Calculations on intermetallic Sr₃LiPd₃ (Cmcm) (+5.4% shear deformation between [010] and [100]) with HSE12s yield a theoretical band-gap energy of 0.00 eV.
Calculations on intermetallic AgZnGa₂ (Cmcm) with DFT-HSE06 yield a theoretical band-gap energy of 0.00 eV.
With DFT-PBEsol, we obtain for monoclinic SrC₂ a theoretical band-gap energy of 2.02 eV.
With DFT-r2SCAN, we obtain for intermetallic PtPd₆Ag (P4/mmm) a theoretical band-gap energy of 0.00 eV.
Calculations on Zr₅TaSi₄ (zirconium tantalum silicide) (P4/m) (-1.2% biaxial strain parallel to (001)) with BEEF-vdW yield a theoretical band-gap energy of 0.00 eV.
With DFT-r2SCAN, we obtain for Rb2PbSe2O8 (R-3m) a theoretical band-gap energy of 4.18 eV.
With DFT-HSE06, we obtain for Cd₅Be₃Se₆Te₂ (R3m) a theoretical band-gap energy of 0.85 eV.
With DFT-HSE06, we obtain for intermetallic Co₂Ir₄GaAl (P4/mmm) a theoretical band-gap energy of 0.00 eV.
Calculations on intermetallic IrCuAl (Imma) (constrained to the CoCuAl lattice) with DFT-PBEsol yield a theoretical band-gap energy of 0.00 eV.
Calculations on La₄Pt₂Pd₂As₃P (C2) (+1% biaxial strain parallel to (001)) with DFT-r2SCAN yield a theoretical band-gap energy of 0.00 eV.
With optB88-vdW, we obtain for Hg₂PbSiAs₄ (I4̄2m) a theoretical band-gap energy of 0.00 eV.
Calculations on intermetallic FePtNi₃ (Imm2) with HSE03 yield a theoretical band-gap energy of 0.00 eV.